Simulation summary

## Sc₆Hf₄C₈Bi (P2₁/m)
DFT-r2SCAN results
energy of formation: -0.84 eV/atom

## AlGa₂P₃HCl (C2/m)
r2SCAN+rVV10 results
energy of formation: -0.68 eV/atom

## Al₆GaCu₇O₁₄ (R3̄)
HSEsol results
energy of formation: -2.15 eV/atom

## Li6Tl2TiO6 (R-3)
DFT-PBEsol results
energy of formation: -1.77 eV/atom